Simulation summary

HSEsol run on CoFe3MnNi(110) surface [P4mm, no. 99], film 6.9 angstroms in thickness finished: net magnetization = 2.6 Bohr magnetons per atom